| Crystal | System | Method | Remark | ETS(covered) − ETS(clean), both relative to the gas phase [eV] |
|---|---|---|---|---|
| reaction Ru(C2H5)Cp(CO)2* + O* → Ru(C2H5)(CO)2* + cyclo[CH(O)CHCHCHCH]* on Ru(0001) precovered with 5.0 O per nm² | surface cell area 1.59 nm² | rev-vdW-DF2 | this method missed its lab check on clean surfaces' barriers; the barrier may be too high, as the path starts above the reactants' lowest state; only an estimate, as no saddle converged; the clean surface's cell may differ in width; the clean surface's value is doubtful | 1.31 |